rhombohedral BeZn3S3Te [R3m, rhombohedral] / DFT (PBEsol) / density 4.445 g/cm^3 / mean nearest-neighbour (NN) spacing 2.315 Å / average distance from Te to its 4 nearest neighbors 2.491 Å